crystal	space group	case	experiment	functional	remark	magnetic moment [μB per atom]
orthorhombic Co3PtSi4	Amm2	+2.25% shear strain between [100] and [001]	-	DFT-PBEsol	-	0.17
rhombohedral NiCoO3	R-3	-4.5% biaxial strain in the (0001) plane, other dimensions held	-	DFT (LDA)	-	0.00
B2 PdMn	Pm-3m	-	-	PW91	-	0.00
H2PbRu2As2O10	C2/m	-	-	DFT-PBE	not the ground state	0.12
CrSbS3	-	sheet, +2.4% biaxial strain in its plane	-	HSE03	-	0.60
zincblende ferrous oxide	F-43m	-	-	DFT (LDA)	not the ground state	2.00
body-centered cubic nickel	-	-	Ni (bcc, Im-3m): saturation moment per atom 0.52 μB (film, grown on GaAs(100), thickness up to 3.5 nm)	LDA (VWN)	-	0.52
tetragonal V4CoMnO8	I-4	-	-	DFT-r2SCAN	-	0.00
orthorhombic WTiCo2O8	Amm2	-	-	r2SCAN+rVV10	not the ground state	0.67
VSe2 (vanadium diselenide)	-	2D sheet, +2% biaxial strain in its plane	-	DFT-PBE	-	0.33
Mn3Co2Al3	P-6m2	-	-	DFT-PBE	-	1.34
orthorhombic CoScH2	Pmmm	-	-	DFT-PBEsol	-	0.06
Fe4N	Pm-3m	+1% uniaxial strain along [001]	unstrained Fe4N (cubic, Pm-3m): saturation moment per atom 1.78 μB (low temperature)	revPBE	-	1.79
trigonal V3WSe4Te4	P3m1	-	-	rVV10	-	0.23
Li2FeP2S6	P312	+1.5% biaxial strain in the (0001) plane	-	r2SCAN+rVV10	-	0.36
tetragonal VCaSrO4	I4mm	-2.4% uniaxial strain along [001]	-	revPBE	-	0.12